According to r2SCAN, Mo substituting for In (site 1 of 3) in In7Te10 [R32] (1 in 14) (remark: doubtful: a missing or small moment may come from starting with too little spin, or none) has a computed widest gap near the Fermi level of 0.630 eV and a computed gap between filled and empty levels of 0.000 eV.
At the HSE06 level, a (101) film of Ca₃La₄ (around 11 Å thick, {771} surface in the parent cubic setting, substitutional Li on the outermost Ca sites) (remark: doubtful: this k-mesh is coarse for a metal) shows a work function of 2.9 eV.
According to SCAN+rVV10, the point defect v(Ti)× in TiPt₂Al [P4/mmm] (32-atom host supercell, chemical potentials taken from the elemental phases) (remark: doubtful: it includes the strain energy of another functional's geometry) has a defect formation energy of 2.5 eV.
At the optB88-vdW level, K₂AgCoH₆ (11-20) [P-3m1] (11.2-Å-thick slab) (remark: doubtful: it includes the strain energy of another functional's geometry) shows a surface energy of 0.5 J/m².
According to r2SCAN, RbGaF₃ [P-1] has an energy of formation of -2.8 eV per atom.
According to HSE06, Sr₄Ag [I4/m] has a computed band gap of 0.0 eV.
At the PBEsol level, Cd substituting for Cu in Sr2IrCuO6 [I4/m] (1 in 5) (remark: not the ground state) shows a density of states within about 0.4 eV of the Fermi level of 0.493 states/eV per atom, a spin polarisation near the Fermi level of 16.20 %, a net spin moment of the cell of 15.78 μB and a largest spin moment on one atom of 1.056 μB.
At the r2SCAN level, B₂NP (110) [Pmc2₁] (12.5-Å-thick slab) shows an electron affinity of 4.1 eV.